Computed values

formula & system & theory & remark & result \\
\hline
non-crystalline InGaZnO$_4$ & O atom (of a hydroxyl; neighbours Zn at 1.99 Å (which has 4 O), Zn at 2.04 Å (6 O), In at 2.15 Å (6 O); H at 1.007 Å; 1.01 Å from the defect) at interstitial H (charge +1; as a hydroxyl; nearest metals Zn at 2.3 Å, Zn at 2.3 Å, Zn at 2.6 Å, Zn at 2.6 Å and In at 2.8 Å), 1 eV broadening, energy scale calibrated to ZnO's measured peak & LAK with a full core hole on r²SCAN geometries & such values missed their lab check; a learned potential made the glass & onset energy of the oxygen K-edge NEXAFS spectrum at the 0.25 Mb level 533.45 eV; O K-edge XAS centroid (528–548 eV) 540.10 eV; O K-edge XAS peak position (1st of 5 peaks) 535.3 eV; O K-edge NEXAFS peak energy (2nd peak out of 5) 537.5 eV; energy of the 3rd of 5 absorption maxima at the oxygen K edge 539.5 eV; O K-edge XAS peak position (4th of 5 peaks) 541.0 eV \\
glassy SiO$_2$ & one H2O molecule, at one cell's bottleneck, in a ring of 8 Si and 8 O atoms, centred 2.16 Å from the nearest atom of the undisturbed glass, closest contact H to O 2.00 Å & rev-vdW-DF2 on r²SCAN+rVV10 geometries & the same calculation in r2SCAN+rVV10 missed its lab check on average over such films; a learned potential made the glass & bottleneck energy of the easiest permeation path through the glass, relative to the permeant in vacuum 0.22 eV; bottleneck energy of the easiest diffusion path through the glass, relative to the most stable site 0.66 eV \\